| formula | case | theory | potential energy over the perfect crystal's (at 39.61 fs) [eV] | potential energy over the perfect crystal's (at 58.82 fs) [eV] | potential energy over the perfect crystal's (at 91.04 fs) [eV] | potential energy over the perfect crystal's (at 134.41 fs) [eV] | potential energy over the perfect crystal's (at 200.41 fs) [eV] | potential energy over the perfect crystal's (at 295.38 fs) [eV] |
|---|---|---|---|---|---|---|---|---|
| MoS2 | recoiling S atom, 2H phase, CN = 3 (Mo), 150-atom supercell, T = 0 K, r2SCAN+rVV10 lattice parameters, v₀ ∥ [-1 0.24 0.76 0.03], 38° from a bond axis, miss distance 0.9 Å to the S atom 3.0 Å ahead, single MD trajectory, 18.8 eV PKA | r2SCAN molecular dynamics | 9.38 | 14.12 | 13.64 | 11.19 | 13.41 | 11.56 |